formula	symmetry	case	method	remark	result	measured
GeSi$_2$O$_6$	P3$_2$, trigonal	-	r2SCAN	-	net magnetic moment 0.00 μB per atom	-
CuAgRb$_2$Cl$_6$	Fm$\bar{3}$m, cubic	-	r²SCAN+rVV10	-	density 3.85 g/cm³; energy above competing phases 1 meV/atom; cohesive energy 3.09 eV/atom; states at Fermi level 0.27 per eV per atom	-
CuNaOF	Pmmm, orthorhombic	-	r2SCAN	-	volume 11.6 Å³ per atom	-
cubic CsPbF3	Pm-3m	-	HSE06	-	computed band gap 3.92 eV	-
RhMn$_3$Ge$_4$	R3, rhombohedral	-	r2SCAN	-	formation energy -0.18 eV per atom	-
Ga$_8$Ir$_3$Lu$_3$	Immm, orthorhombic	-	r2SCAN	-	volume 17.4 Å³ per atom	-
CuK$_4$O$_4$	I4/m, tetragonal	-	r²SCAN+rVV10	the magnetic order is undecided	net magnetic moment 0.11 μB per atom	-
LaO2	C2/m	-	r2SCAN	-	net magnetic moment 0.00 μB per atom	-
Be$_{15}$Re$_2$Gd$_2$	R$\bar{3}$m, rhombohedral	-	r2SCAN	-	formation energy -0.10 eV per atom	-
W2Ni3B	P63/mmc	-	r2SCAN	-	largest atomic moment 0.40 μB; magnetisation 0.26 T; size of the spin polarisation at Fermi level 11 %; lead of parallel spins over the best other order 5 meV per magnetic atom	-
BiRbO$_3$	R$\bar{3}$, rhombohedral	treated as non-magnetic	r2SCAN	-	volume 18.4 Å³ per atom	-
BaCsF$_3$	R3c, rhombohedral	-	r²SCAN+rVV10	-	volume 24.2 Å³ per atom	-
V$_2$LiF$_6$	P$\bar{3}$1c, trigonal	-	r2SCAN	-	volume 10.8 Å³ per atom	-
beta-bismuth ferrite	-	-	HSE06	-	computed least direct gap 2.97 eV; density 8.73 g/cm³; energy above competing phases 55 meV/atom	BiFeO3 (R3c): density = 8.31 g/cm³ (polycrystal, pycnometer)
alpha-NiS	P63/mmc	-	PBE, unrelaxed	-	mean altermagnetic splitting in PBE 0.090 eV; largest altermagnetic splitting in PBE 0.51 eV; spin polarisation of a current along its best direction in PBE 0.0 %; largest site moment in PBE 0.54 μB	-
hexagonal V4MoGaC4	No. 187	NM calculation	r2SCAN	-	volume 10.4 Å³ per atom	-